{"formula": "AlTaTi", "sg": "P4/nmm, #129", "xc": "TPSS", "density of states within about 0.2 eV of the Fermi level [states/eV per atom]": 0.998}
{"formula": "MgRh2In", "sg": "Fm-3m", "xc": "DFT-HSE06", "lowest optical phonon at the zone centre (negative if imaginary) [cm⁻¹]": 175.5}